Computed values

Calculations on CaYRh2Ga (space group Imm2) with r²SCAN yield an elastic tensor component C44 of 21.1 GPa, an elastic tensor component C55 of 35.0 GPa and an elastic tensor component C66 of 49.4 GPa.
Calculations on HfN4Zr3 (space group R-3m) with r²SCAN yield an elastic tensor component C11 of 471 GPa, an elastic tensor component C12 of 149 GPa, an elastic tensor component C13 of 183 GPa, an elastic tensor component C33 of 432 GPa, an elastic tensor component C44 of 194 GPa and an elastic tensor component C14 of -47.0 GPa.